Simulation summary

chalcopyrite AgGaS2 (space group I-42d), -1.6% biaxial strain in the (110) plane
functional: HSE06 hybrid DFT
lattice strain Δd/d_0 of the (110) planes: 1.467 %

Mg2RuCu (space group P4/mmm), +3% biaxial strain in the (110) plane
functional: r2SCAN meta-GGA
lattice strain Δd/d_0 of the (110) planes: -2.191 %

La2Ni4CuSi3 (space group P-4m2), under biaxial strain of -1% in the (110) plane
functional: r2SCAN meta-GGA
lattice strain Δd/d_0 of the (110) planes: 1.514 %

tetragonal SrTiO3 (space group I4/mcm), +1.5% biaxial strain in the (110) plane
functional: HSE06 hybrid DFT
lattice strain Δd/d_0 of the (110) planes: -0.903 %